Simulation summary

When Mg adatom on a free-standing 1T-PtSe₂ monolayer containing a single top-layer Se vacancy is calculated with HSE06+rVV10 on r2SCAN+rVV10 geometries (remark: the same calculation in r2SCAN+rVV10 missed its lab check), the binding energy (at its deepest site, against the free atom, positive if bound) is 2.81 eV, the energy relative to the free atom (at the transition state for passing through) is -1.10 eV, the energy relative to an adatom on the pristine sheet (at its deepest site) is -2.00 eV and the energy relative to an adatom on the pristine sheet (at the transition state for passing through) is -0.29 eV.
When single palladium adatom on suspended monolayer GaS without defects is calculated with r2SCAN+rVV10 (remark: this method missed its lab check), the binding energy (at its deepest site, against the free atom, positive if bound) is 3.37 eV, the energy relative to the free atom (at the transition state for passing through) is -1.84 eV, the energy relative to bulk Pd (at its deepest site) is 1.07 eV and the energy relative to bulk Pd (at the transition state for passing through) is 2.60 eV.
When one Sn atom on free-standing pristine monolayer 1T-PtS2 is calculated with rev-vdW-DF2 on r2SCAN+rVV10 geometries (remark: the same calculation in r2SCAN+rVV10 missed its lab check; may not be converged), the binding energy (at its deepest site, against the free atom, positive if bound) is 2.08 eV and the energy relative to the free atom (at the transition state for passing through) is 0.78 eV.
We ran r2SCAN+rVV10 on lone palladium atom on a free-standing one-layer InSe membrane with one missing Se atom in the top face (remark: this method missed its lab check) and found that its binding energy (at its deepest site, against the free atom, positive if bound) is 5.27 eV, its energy relative to the free atom (at the transition state for passing through) is -3.01 eV, its energy relative to bulk Pd (at its deepest site) is -0.83 eV and its energy relative to bulk Pd (at the transition state for passing through) is 1.43 eV.
We ran r2SCAN+rVV10 on one Pt adatom on free-standing graphene with a V2(H)4 divacancy, i.e. one H bonded to each of the 4 rim atoms (remark: this method missed its lab check; a lower state that displaces an atom of the sheet isn't counted) and found that its binding energy (at its deepest site, against the free atom, positive if bound) is 2.84 eV, its energy relative to bulk Pt (at its deepest site) is 3.27 eV and its energy relative to an adatom on the pristine sheet (at its deepest site) is -1.09 eV.
We ran rev-vdW-DF2 on r2SCAN+rVV10 geometries on InSe monolayer, free-standing, with one top-side Se point vacancy and one V atom (remark: the same calculation in r2SCAN+rVV10 missed its lab check) and found that its binding energy (at its deepest site, against the free atom, positive if bound) is 4.10 eV, its energy relative to the free atom (at the transition state for passing through) is -2.55 eV, its energy relative to an adatom on the pristine sheet (at its deepest site) is -2.23 eV and its energy relative to an adatom on the pristine sheet (at the transition state for passing through) is -0.69 eV.
When Pd adatom on a free-standing 1H-MoSe₂ monolayer with two neighbouring V_Se2 column vacancies, top and bottom Se missing in each is calculated with RPBE on r2SCAN+rVV10 geometries (remark: the same calculation in r2SCAN+rVV10 missed its lab check), the binding energy (at its deepest site, against the free atom, positive if bound) is 2.71 eV, the energy relative to the free atom (at the transition state for passing through) is -2.38 eV, the energy relative to an adatom on the pristine sheet (at its deepest site) is -1.32 eV and the energy relative to an adatom on the pristine sheet (at the transition state for passing through) is -0.99 eV.
When one Nb atom on free-standing graphene with a six-atom hole (one ring) is calculated with r2SCAN+rVV10 (remark: this method missed its lab check), the binding energy (at its deepest site, against the free atom, positive if bound) is 9.00 eV, the energy relative to bulk Nb (at its deepest site) is -2.24 eV and the energy relative to an adatom on the pristine sheet (at its deepest site) is -7.75 eV.
When the Mn-H pair (Mn on Cu's site and interstitial H) in Cu (space group Fm-3m) (108-site supercell, 1.93 Å apart, sharing 4 host neighbours, H beside 5 Cu) is calculated with PBEsol on rescaled r2SCAN geometries (remark: not checked against measurements), the binding energy (positive if they attract) is 0.050 eV.
We ran r2SCAN+rVV10 on a single Mn atom on unsupported pristine monolayer hexagonal BN at 4% equibiaxial tensile strain (remark: this method missed its lab check) and found that its binding energy (at its deepest site, against the free atom, positive if bound) is 0.16 eV, its energy relative to the free atom (at the transition state for passing through) is 4.60 eV, its energy relative to bulk Mn (at its deepest site) is 3.29 eV and its energy relative to bulk Mn (at the transition state for passing through) is 8.06 eV.
When one V atom on defect-free freestanding single-layer 1H-MoTe₂ is calculated with RPBE on r2SCAN+rVV10 geometries (remark: the same calculation in r2SCAN+rVV10 missed its lab check), the binding energy (at its deepest site, against the free atom, positive if bound) is 3.63 eV and the energy relative to the free atom (at the transition state for passing through) is -0.54 eV.
We ran rev-vdW-DF2 on r2SCAN+rVV10 geometries on one Rh atom on defect-free freestanding single-layer 1H-MoSe₂ (remark: the same calculation in r2SCAN+rVV10 missed its lab check) and found that its binding energy (at its deepest site, against the free atom, positive if bound) is 3.01 eV and its energy relative to the free atom (at the transition state for passing through) is -1.09 eV.
When one Br atom on free-standing monolayer h-BN with a four-atom hole (one N and its three neighbours) whose 6 rim atoms are replaced by O is calculated with RPBE-D3(0) on r2SCAN+rVV10 geometries (remark: barely checked against measurements; a site away from the opening is lower), the binding energy (at its deepest site, against the free atom, positive if bound) is 0.28 eV, the energy relative to ½ Br2 (at its deepest site) is 0.84 eV and the energy relative to an adatom on the pristine sheet (at its deepest site) is 0.20 eV.
We ran HSE06+rVV10 on r2SCAN+rVV10 geometries on Co single atom on pristine 1T-phase HfSe₂ monolayer, free-standing (remark: the same calculation in r2SCAN+rVV10 missed its lab check) and found that its binding energy (at its deepest site, against the free atom, positive if bound) is 2.62 eV and its energy relative to the free atom (at the transition state for passing through) is -0.63 eV.
When Al adatom on free-standing 1H-MoS₂ monolayer with a MoS_3 vacancy cut from the upper face, one Mo removed with three of its S neighbours is calculated with rev-vdW-DF2 on r2SCAN+rVV10 geometries (remark: the same calculation in r2SCAN+rVV10 missed its lab check), the binding energy (at its deepest site, against the free atom, positive if bound) is 4.28 eV and the energy relative to an adatom on the pristine sheet (at its deepest site) is -2.79 eV.
We ran HSE06+rVV10 on r2SCAN+rVV10 geometries on one Mn atom on free-standing monolayer 1H-MoSe2 with one Mo vacancy (remark: the same calculation in r2SCAN+rVV10 missed its lab check) and found that its binding energy (at its deepest site, against the free atom, positive if bound) is 7.13 eV and its energy relative to an adatom on the pristine sheet (at its deepest site) is -6.46 eV.